DFT results

V₃Pd₇ in C2/m, AFM, alternating (010) planes by GGA-PBEsol → mean atomic volume 14.0 Å3/atom
weberite-type La₃TaO₇ by SevenNet-l3i5 (machine-learned potential) → mean atomic volume 15.3 Å3/atom